Simulation summary

Within transition-state theory on optB88-vdW//r2SCAN+rVV10, bis(ethylbenzene)molybdenum adsorbed on a full inhibitor layer of trimethoxy(propyl)silane (bound by Si(nPr)(OMe)3 → SiC5H13O2* + CH2O* + ½ H2; 2.0 per nm²) on clean (110) surface of tungsten (1.48 nm² cell, gas at 10 Pa) (remark: not checked against measurements; the reference layer relaxed to a lower form; with estimated vibrations) is found to have a log10 of the equilibrium site occupancy (fraction of sites) by the intact molecule at 250 °C, neglecting reactions of -5.0.
Bis(cyclopentadienyl)dimethylhafnium adsorbed on a full inhibitor layer of pyridine (bound by pyridine → pyridine*; 2.5 per nm²), less one molecule per cell, on clean (0001) surface of ruthenium (1.57 nm² cell, gas at 10 Pa) was studied in transition-state theory on optB88-vdW//r2SCAN+rVV10 (remark: not checked against measurements; with estimated vibrations), where its log10 of the equilibrium site occupancy (fraction of sites) by the intact molecule at 250 °C, neglecting reactions equals -1.9.
Within transition-state theory on optB88-vdW//r2SCAN+rVV10, H2 adsorbed on a full inhibitor layer of butanoic acid (bound by nPrCOOH + NH2* → C4H7O2* + NH3; 4.3 per nm²) on amorphous Si₃N₄ with 4.3×10¹⁴ cm⁻² NH₂ and 4.3×10¹⁴ cm⁻² NH (1.16 nm² cell, gas at 10 Pa) (remark: r2SCAN+rVV10 missed its lab check on layers' densities and losses; one patch of a glass that a learned potential made; the slab has a lower form) is found to have a log10 of the equilibrium site occupancy (fraction of sites) by the intact molecule at 250 °C, neglecting reactions of -7.2.
Within transition-state theory on optB88-vdW//r2SCAN+rVV10, MoCl5 adsorbed on a full inhibitor layer of butyl(dimethylamino)dimethylsilane (bound by SiMe2(nBu)(NMe2) + H* → SiC6H15* + C2H7N; 2.7 per nm²) on amorphous Al2O3 with 7.2 OH per nm² (1.11 nm² cell, gas at 10 Pa) (remark: not checked against measurements; one patch of a glass that a learned potential made; the slab has a lower form; with estimated vibrations) is found to have a log10 of the equilibrium site occupancy (fraction of sites) by the intact molecule at 400 °C, neglecting reactions of -7.3.
HfCl4 adsorbed on a full inhibitor layer of acetylacetone (enol) (bound by Hacac → C5H7O2* + ½ H2; 3.3 per nm²), less one molecule per cell, on bare Mo(110) (1.54 nm² cell, gas at 10 Pa) was studied in transition-state theory on optB88-vdW//r2SCAN+rVV10 (remark: not checked against measurements; with estimated vibrations), where its log10 of the equilibrium site occupancy (fraction of sites) by the intact molecule at 250 °C, neglecting reactions equals -0.5.
Within transition-state theory on optB88-vdW//r2SCAN+rVV10, tris(dimethylamino)silane adsorbed on a full inhibitor layer of (dimethylamino)trimethylsilane (bound by SiMe3(NMe2) + H* → SiC3H9* + C2H7N; 2.8 per nm²), less one molecule per cell, on amorphous SiO₂ with 4.1 OH per 100 Å² of surface (1.45 nm² cell, gas at 10 Pa) (remark: not checked against measurements; one patch of a glass that a learned potential made; the slab has a lower form; with estimated vibrations) is found to have a log10 of the equilibrium site occupancy (fraction of sites) by the intact molecule at 250 °C, neglecting reactions of -5.7.
Within transition-state theory on HSE06-D3(BJ)//r2SCAN+rVV10, methoxo(methyl)bis(methylcyclopentadienyl)hafnium adsorbed on a full inhibitor layer of acetylacetone (enol) (bound by Hacac + OH* → C5H7O2* + H2O; 3.3 per nm²) on amorphous HfO₂ with 6.7 OH per 100 Å² of surface (1.19 nm² cell, gas at 10 Pa) (remark: not checked against measurements; one patch of a glass that a learned potential made; with estimated vibrations) is found to have a log10 of the equilibrium site occupancy (fraction of sites) by the intact molecule at 250 °C, neglecting reactions of -7.9.
Tetraisopropoxohafnium adsorbed on amorphous TiO₂ with 4.1 OH per 100 Å² of surface (1.46 nm² cell, gas at 10 Pa) was studied in transition-state theory on r2SCAN+rVV10 (remark: not checked against measurements; one patch of a glass that a learned potential made), where its log10 of the equilibrium site occupancy (fraction of sites) by the intact molecule at 250 °C, neglecting reactions equals 0.0.
Within transition-state theory on rev-vdW-DF2//r2SCAN+rVV10, pentakis(dimethylamido)tantalum adsorbed on a full inhibitor layer of butanethiol (bound by BuSH → C4H9S* + ½ H2; 6.1 per nm²) on clean (111) surface of copper (1.48 nm² cell, gas at 10 Pa) (remark: not checked against measurements; with estimated vibrations) is found to have a log10 of the equilibrium site occupancy (fraction of sites) by the intact molecule at 250 °C, neglecting reactions of -12.2.
Within transition-state theory on optB88-vdW//r2SCAN+rVV10, HCOOH adsorbed on clean (100) surface of TiN (1.16 nm² cell, gas at 10 Pa) (remark: not checked against measurements) is found to have a log10 of the equilibrium site occupancy (fraction of sites) by the intact molecule at 250 °C, neglecting reactions of -2.6.